Computed values

- Be1 Hg3 Se4 in #121, Fe_{i}: r²SCAN+rVV10 relaxation volume Ω_rel of an interstitial iron atom 22.0 Å^3, change in the cell's net magnetic moment due to a single iron interstitial 3.13 Bohr magnetons
- C3 Sc4 in #220, Fe_{i}: r²SCAN relaxation volume Ω_rel of an interstitial iron atom 17.4 Å^3, change in the cell's net magnetic moment due to a single iron interstitial 0.00 Bohr magnetons